DFT results

formula & space group & method & remark & calculated E$_{g}$ [eV] \\
\hline
Co1 Mo6 W1 & C2/m, No. 12 & HSE03 & not the ground state & 0.00 \\
Al1 In7 P8 & F$\bar{4}$3m, No. 216 & evGW@r2SCAN & - & 1.72 \\